DFT results

## Au-Cu-Zn compound AuCu2Zn (I4/mmm), (100)-oriented surface, 5.6 Å thick film
r2SCAN+SOC results
density of states within about 0.2 eV of the Fermi level: 0.314 states/eV per atom